First-principles data

sX-LDA predicts that Al$_3$PAs$_2$ [P6$_3$mc, #186] (-3% [1$\bar{1}$00] uniaxial strain, lateral dimensions fixed) has a calculated lowest direct bandgap of 2.305 eV.
HSE06 hybrid DFT predicts that Ba$_2$Mg$_2$As$_2$O [P6$_3$/mmc, #194] has a calculated lowest direct bandgap of 2.149 eV.